Calculated properties

formula; case; method; remark; result
hydroxylated m-ZrO2(001) slab with 7.5 bridge-bonded OH per nm² of surface; "C atom (in C4H10AlO; bonded to H, O and 2 C) of the adsorbed product of the step O-H* + AlMe2(OiPr) → O-AlMe(OiPr)* + CH4, coverage 0.93 per nm²"; PBEsol ΔSCF on r2SCAN+rVV10 geometries; "its lab check passed, but had no case like this; the product may have lower forms"; BE(C 1s) relative to E_vac of the surface prior to adsorption (single-line experimental calibration) 290.98 eV
hydroxylated m-HfO2(-111) slab with 2.3 singly coordinated and 2.3 bridge-bonded OH groups per nm² of surface; "C atom (in C9H17N2Zr; bonded to 3 H and N; one of 4 alike) of the adsorbed product of the step O-H* + ZrCp(NMe2)3 → O-Zr(C5H5)(NMe2)2* + HNMe2, coverage 0.76 per nm²"; PBEsol ΔSCF on r2SCAN+rVV10 geometries; "its lab check passed, but had no case like this; the product may have lower forms"; BE(C 1s) relative to E_vac of the surface prior to adsorption (single-line experimental calibration) 290.18 eV
clean TiN(100) slab; "C atom (in C5O5W; bonded to O and W; one of 5 alike) of the adsorbed product of the step W(CO)6 → W(CO)5* + CO*, coverage 0.86 per nm²"; PBEsol ΔSCF on r2SCAN+rVV10 geometries; "its lab check passed, but had no case like this; the program warned about the relaxation's electronic state; the product may have lower forms"; C 1s BE (vs. EF, one-point calibration to experiment) 285.77 eV
amorphous Al2O3 surface at a coverage of 7.2 OH per nm²; "C atom (in a molecule with no bond to the surface; bonded to H, N and 2 C; one of 2 alike) of intact adsorbed SiH3(NiPr2), coverage 0.90 per nm²"; r2SCAN ΔSCF on r2SCAN+rVV10 geometries; "its lab check passed, but had no case like this; one small patch, and a learned potential made the glass; the surface is metastable, as it has a lower form"; BE(C 1s) relative to E_vac of the surface prior to adsorption (single-line experimental calibration) 290.91 eV
low-cristobalite SiO2 (101) facet terminated by single silanols at 4.9/nm²; "C atom (in a molecule with no bond to the surface; bonded to 3 H and C) of intact adsorbed (1,3-cyclohexadiene)(methylcyclopentadienyl)iridium, coverage 0.61 per nm²"; r2SCAN ΔSCF on r2SCAN+rVV10 geometries; its lab check passed, but had no case like this; BE(C 1s) relative to E_vac of the surface prior to adsorption (single-line experimental calibration) 290.32 eV
Si0.5Ge0.5(100)-(2×1) slab whose dimer atoms each carry one Cl; C atom (bonded to 2 C and N) of intact adsorbed aniline, coverage 0.82 per nm²; r2SCAN ΔSCF on r2SCAN+rVV10 geometries; one random arrangement of the alloy; BE(C 1s) relative to E_vac of the surface prior to adsorption (single-line experimental calibration) 291.47 eV
hydroxylated wurtzite ZnO(0001) with a bridging OH density of 5.6 × 10¹⁴ cm⁻²; "C atom (in C3H9O3Sn; bonded to 3 H and O; one of 3 alike) of the adsorbed product of the step O-H* + Sn(OMe)4 → O-Sn(OMe)3* + MeOH, coverage 0.92 per nm²"; r2SCAN ΔSCF on r2SCAN+rVV10 geometries; "its lab check passed, but had no case like this; the slab has an unscreened polarization field; the slab's own field lowers the top's lines by roughly 0.2 eV against the substrate's; the product may have lower forms"; BE(C 1s) relative to E_vac of the surface prior to adsorption (single-line experimental calibration) 289.50 eV
Si(100)(2×1) with 0.5 ML OH and 0.5 ML H paired on each dimer, with OH confined to one side of the row; "C atom (in a molecule with no bond to the surface; bonded to N and 2 C; C-N 1.36 Å, C-C 1.39 to 1.41 Å) of intact adsorbed benzotriazole, coverage 0.85 per nm²"; HSE06 ΔSCF on r2SCAN+rVV10 geometries; "its lab check passed, but had no case like this; the surface is metastable, as it has a lower form"; BE(C 1s) relative to E_vac of the surface prior to adsorption (single-line experimental calibration) 291.32 eV
clean Co(0001) surface; C atom (bonded to H and 2 C, and to Co of the surface) of intact adsorbed MgCp2, coverage 1.19 per nm²; r2SCAN ΔSCF on r2SCAN+rVV10 geometries; "its lab check passed, but had no case like this; partly dissociated, with a bond stretched by over 18%; at best metastable, as a reacted form is lower"; C 1s BE (vs. EF, one-point calibration to experiment) 284.47 eV
clean Al(111) surface; "C atom (bonded to O and Co; one of 2 alike) of intact adsorbed CoCp(CO)2, coverage 0.91 per nm²"; PBEsol ΔSCF on r2SCAN+rVV10 geometries; "its lab check passed, but had no case like this; partly dissociated, with a bond stretched by over 18%"; C 1s BE (vs. EF, one-point calibration to experiment) 286.19 eV
bare Cu(111); "C atom (bonded to 3 H and O; one of 2 alike) of intact adsorbed SiMe2(OMe)2, coverage 1.14 per nm²"; PBEsol ΔSCF on r2SCAN+rVV10 geometries; "its lab check passed, but had no case like this; the hole is probably overscreened in this small cell"; C 1s BE (vs. EF, one-point calibration to experiment) 286.54 eV
hydroxylated anatase TiO2(001), with 4.7 terminal OH per nm²; "C atom (bonded to H and 2 N; C-N 1.33 Å) of intact adsorbed 1,2,4-triazole, coverage 0.78 per nm²"; HSE06 ΔSCF on r2SCAN+rVV10 geometries; the real surface's full reconstruction is left out; BE(C 1s) relative to E_vac of the surface prior to adsorption (single-line experimental calibration) 292.54 eV
pristine β-Ga2O3(010); "C atom (in C4H10Ga; bonded to 2 H, C and Ga; C-C 1.53 Å, C-Ga 1.96 Å) of reacted GaEt3 (split into C4H10Ga (on O) and C2H5 (on Ga)), coverage 0.73 per nm²"; r2SCAN ΔSCF on r2SCAN+rVV10 geometries; "its lab check passed, but had no case like this; the surface is metastable, as it has a lower form; other products may be lower"; BE(C 1s) relative to E_vac of the surface prior to adsorption (single-line experimental calibration) 289.60 eV
distorted cubic TaN(100) without adsorbates; C atom (bonded to 2 H and 2 C) of intact adsorbed EtCOOH, coverage 0.65 per nm²; RPBE ΔSCF on r2SCAN+rVV10 geometries; "its lab check passed, but had no case like this; the thin slab distorts; the surface is metastable, as it has a lower form; the slab is probably too thin, so it may be 0.4 eV off; at best metastable, as a reacted form is lower; the hole is probably overscreened in this small cell"; C 1s BE (vs. EF, one-point calibration to experiment) 286.07 eV
bare Pd(111); "C atom (in C5MoO5; bonded to O and Mo) of reacted Mo(CO)6 (split into C5MoO5 (on Pd) and CO (on Pd)), coverage 0.95 per nm²"; r2SCAN ΔSCF on r2SCAN+rVV10 geometries; "its lab check passed, but had no case like this; other products may be lower; a charge-transfer final state, so the main line may lie higher"; C 1s BE (vs. EF, one-point calibration to experiment) 285.57 eV
adsorbate-free hexagonal La2O3(0001); "C atom (in C4F3; bonded to C and F, and to O of the surface; C-C 1.34 Å, C-F 1.36 Å, C-surface O 1.26 Å) of reacted hexafluorobutadiene (split into 3 × F (on La) and C4F3 (on La and O)), coverage 0.83 per nm²"; HSE06 ΔSCF on r2SCAN+rVV10 geometries; "its lab check passed, but had no case like this; other products may be lower; a little less sure, as it converged slowly"; BE(C 1s) relative to E_vac of the surface prior to adsorption (single-line experimental calibration) 294.09 eV
Ge(100)(2×1) with 0.5 ML OH and 0.5 ML H paired on each dimer, with OH confined to one side of the row; "C atom (in C4H12NSi; bonded to 2 H, N and C; one of 2 alike) of the adsorbed product of the step O-H* + SiH2(NEt2)2 → O-SiH2(NEt2)* + HNEt2, coverage 0.78 per nm²"; HSE06 ΔSCF on r2SCAN+rVV10 geometries; "its lab check passed, but had no case like this; the product may have lower forms"; BE(C 1s) relative to E_vac of the surface prior to adsorption (single-line experimental calibration) 290.54 eV
amorphous Ta2O5 surface at a coverage of 4.7 OH per nm²; "C atom (in C5H16NSi, which has no bond to the surface; bonded to 3 H and N; C-N 1.49 Å) of reacted SiMe3(NMe2) (turned into C5H16NSi (with H from the slab, with no bond to the surface)), coverage 0.79 per nm²"; r2SCAN ΔSCF on r2SCAN+rVV10 geometries; "its lab check passed, but had no case like this; one small patch, and a learned potential made the glass; the surface is metastable, as it has a lower form; other products may be lower"; BE(C 1s) relative to E_vac of the surface prior to adsorption (single-line experimental calibration) 291.04 eV
Ir(111) surface with a 1/4 ML (2×2) oxygen overlayer in fcc hollow sites; C atom (bonded to 3 H and C) of intact adsorbed (1,5-cyclooctadiene)(ethylcyclopentadienyl)iridium, coverage 0.98 per nm²; PBEsol ΔSCF on r2SCAN+rVV10 geometries; "its lab check passed, but had no case like this; the hole is probably overscreened in this small cell"; C 1s BE (vs. EF, one-point calibration to experiment) 284.90 eV
bare W(110); C atom (bonded to 2 H and 2 C) of intact adsorbed Si(nPr)Cl3, coverage 0.88 per nm²; r2SCAN ΔSCF on r2SCAN+rVV10 geometries; "its lab check passed, but had no case like this; at best metastable, as a reacted form is lower"; C 1s BE (vs. EF, one-point calibration to experiment) 285.22 eV
O(2×2)/Ru(0001) surface with hcp-site O at 1/4 ML coverage; "C atom (in CH3O; bonded to 3 H and O) of the adsorbed product of the step MeOH → OMe* + H* (MeOH dissociates at a bond to H), coverage 0.99 per nm²"; PBEsol ΔSCF on r2SCAN+rVV10 geometries; the product may have lower forms; C 1s BE (vs. EF, one-point calibration to experiment) 285.74 eV
AlN(10-10) with one OH adsorbed at each top-layer Al site and one H at each top-layer N site; "C atom (bonded to 3 H and Ga; one of 3 alike) of intact adsorbed GaMe3, coverage 1.08 per nm²"; HSE06 ΔSCF on r2SCAN+rVV10 geometries; "its lab check passed, but had no case like this; the surface is metastable, as it has a lower form"; BE(C 1s) relative to E_vac of the surface prior to adsorption (single-line experimental calibration) 287.94 eV
bare Pnma-NiSi(010) (shortest cell edge along b); "C atom (bonded to O and Co, and to Ni of the surface; one of 2 alike) of intact adsorbed dicobalt hexacarbonyl tert-butylacetylene, coverage 0.44 per nm²"; RPBE ΔSCF on r2SCAN+rVV10 geometries; "its lab check passed, but had no case like this; the thin slab distorts; the surface is metastable, as it has a lower form; partly dissociated, with a bond stretched by over 18%; a bond of the surface opens"; C 1s BE (vs. EF, one-point calibration to experiment) 285.58 eV
clean Rh(111) surface; "C atom (bonded to H and 2 C, and to Rh of the surface; one of 4 alike) of intact adsorbed CpH, coverage 1.01 per nm²"; PBEsol ΔSCF on r2SCAN+rVV10 geometries; its lab check passed, but had no case like this; C 1s BE (vs. EF, one-point calibration to experiment) 283.85 eV
(2×1)-reconstructed bare diamond(100) surface with unbuckled dimers; "surface C atom (bonded to 3 C, and to C of the adsorbate; 0.1 Å above the adsorbate-free surface's top heavy atom; one of 2 alike) beside reacted acetylacetone (enol) (split into C5H7O2 (on C) and H (on C)), coverage 0.99 per nm²"; PBEsol ΔSCF on r2SCAN+rVV10 geometries; other products may be lower; "BE(C 1s) relative to E_vac of the surface prior to adsorption (single-line experimental calibration) 290.66 eV; C 1s BE shift from the substrate signal -0.40 eV"
hydroxylated (111) surface of bixbyite-type In2O3 with a bridging OH coverage of 3.4 nm⁻²; "C atom (in C2H5O; bonded to 3 H and C) of the adsorbed product of the step OH* + EtOH → OEt* + H2O, coverage 0.56 per nm²"; HSE06 ΔSCF on r2SCAN+rVV10 geometries; the product may have lower forms; BE(C 1s) relative to E_vac of the surface prior to adsorption (single-line experimental calibration) 289.23 eV
bare β-Si3N4(0001); "C atom (in C6H17N2Si; bonded to 2 H and Si, and to Si of the surface) of reacted SiMe2(NMe2)2 (split into C6H17N2Si (on N and Si) and H (on N)), coverage 0.67 per nm²"; r2SCAN ΔSCF on r2SCAN+rVV10 geometries; "its lab check passed, but had no case like this; the surface is metastable, as it has a lower form; other products may be lower"; BE(C 1s) relative to E_vac of the surface prior to adsorption (single-line experimental calibration) 289.27 eV
zinc-blende ZnS(110) with one H2S per top-layer Zn, one third dissociated to SH + H; "C atom (in C2H8N, which has no bond to the surface; bonded to 3 H and N; one of 2 alike) of reacted HNMe2 (turned into C2H8N (with H from the slab, with no bond to the surface)), coverage 0.82 per nm²"; HSE06 ΔSCF on r2SCAN+rVV10 geometries; "its lab check passed, but had no case like this; the surface is metastable, as it has a lower form; other products may be lower"; BE(C 1s) relative to E_vac of the surface prior to adsorption (single-line experimental calibration) 291.64 eV
bare rutile SnO2(110); "C atom (in C3H9Si; bonded to 3 H and Si; C-Si 1.85 Å; one of 2 alike) of reacted SiMe3Cl (split into C3H9Si (on O) and Cl (on Sn)), coverage 0.78 per nm²"; HSE06 ΔSCF on r2SCAN+rVV10 geometries; "its lab check passed, but had no case like this; other products may be lower"; BE(C 1s) relative to E_vac of the surface prior to adsorption (single-line experimental calibration) 289.56 eV
clean InP(110) slab; "C atom (in C2H6In; bonded to 3 H and In; C-In 2.23 Å) of reacted InMe3 (split into C2H6In (on In and P) and CH3 (on P)), coverage 0.68 per nm²"; r2SCAN ΔSCF on r2SCAN+rVV10 geometries; "its lab check passed, but had no case like this; other products may be lower"; BE(C 1s) relative to E_vac of the surface prior to adsorption (single-line experimental calibration) 288.19 eV
clean Mo(110) surface; "C atom (bonded to N and 3 C; one of 2 alike) of intact adsorbed Mo(NtBu)2(NMe2)2, coverage 0.65 per nm²"; PBEsol ΔSCF on r2SCAN+rVV10 geometries; "its lab check passed, but had no case like this; at best metastable, as a reacted form is lower"; C 1s BE (vs. EF, one-point calibration to experiment) 286.11 eV